compound	system	method	remark	log10 uptake-rate ratio, Ru(0001) over SiOCH, at 250 °C (lower bound)	log10 uptake-rate ratio, Ru(0001) over SiOCH, at 350 °C (lower bound)	upper limit of the common logarithm of the uptake rate on Ru(0001) divided by that on SiOCH, 250 °C	upper limit of the common logarithm of the uptake rate on Ru(0001) divided by that on SiOCH, 350 °C
bare Ru(0001) versus methylated amorphous SiO2 (a model of SiOCH), with 2.8 Si-CH3 and 1.4 OH per nm²	initial uptake of tricarbonyl(trimethylenemethane)ruthenium after the inhibitor 3-hexyne (100 Pa; a layer with a one-molecule gap in each cell wherever it stays), precursor at 10 Pa	transition-state theory on optB88-vdW//r2SCAN+rVV10 (no better than guessing on published processes)	r2SCAN+rVV10 missed its lab check on sticking probabilities; first steps on ideal surfaces, not a film's selectivity; one patch of a glass that a learned potential made; the limits are for a further step that takes 1 s or no time; the slab may have a lower form; this approach missed its lab check on selectivity; uptake on Ru(0001) is rough; uptake on SiOCH may be too low	-5.7	-4.9	-4.1	-1.4